DFT results

Si2Cl6 on the fluorinated (001) surface of monoclinic HfO2 carrying 7.6 bridging F atoms per nm² (coverage 0.95 per nm², intact) was studied in r²SCAN+rVV10 (remark: partly dissociated, with a bond stretched by over 18%; one of several forms of this termination; the surface is metastable, as it has a lower form), where its min. d(Cl–Hf), adsorbate Cl to surface Hf equals 2.52 Å, its min. d(Si–O), adsorbate Si to surface O equals 1.66 Å, its largest Δd(Si-Cl) on adsorption equals 0.502 Å and its maximum adsorption-induced Si–Si bond length change equals 0.042 Å.